Computed values

With r2SCAN+rVV10 shifted to the HSE06 gap, we obtain for C2H3CuN4 [P2_1/c, monoclinic] a direct absorption onset at α = 1 μm⁻¹ of 4.11 eV, a computed onset–gap separation (E_onset − E_gap) of 0.27 eV, a direct absorption onset at α = 10 μm⁻¹ of 4.61 eV, a 589 nm absorption coefficient due to k-conserving transitions of 0.00 per μm and an ideal solar conversion efficiency of a 0.5 micron thick PV cell without phonon-assisted absorption of 0.0 %.

Calculations on FrRa2Zn2F9 [R3m, rhombohedral] with r2SCAN shifted to the HSE06 gap yield a direct absorption onset at α = 1 μm⁻¹ of 7.62 eV, a computed onset–gap separation (E_onset − E_gap) of 0.65 eV, a direct absorption onset at α = 10 μm⁻¹ of 8.54 eV, a 589 nm absorption coefficient due to k-conserving transitions of 0.00 per μm and an ideal solar conversion efficiency of a 0.5 micron thick PV cell without phonon-assisted absorption of 0.0 %.

With r2SCAN+rVV10 shifted to the HSE06 gap, we obtain for C6H6N2O [P2_1/c, monoclinic] a direct absorption onset at α = 1 μm⁻¹ of 4.71 eV, a computed onset–gap separation (E_onset − E_gap) of 0.09 eV, a direct absorption onset at α = 10 μm⁻¹ of 5.19 eV, a 589 nm absorption coefficient due to k-conserving transitions of 0.00 per μm and an ideal solar conversion efficiency of a 0.5 micron thick PV cell without phonon-assisted absorption of 0.0 %.

With r2SCAN+rVV10 shifted to the HSE06 gap, we obtain for C7H13O8N [P1, triclinic] a direct absorption onset at α = 1 μm⁻¹ of 6.43 eV, a computed onset–gap separation (E_onset − E_gap) of 0.02 eV, a direct absorption onset at α = 10 μm⁻¹ of 7.26 eV, a 589 nm absorption coefficient due to k-conserving transitions of 0.00 per μm and an ideal solar conversion efficiency of a 0.5 micron thick PV cell without phonon-assisted absorption of 0.0 %.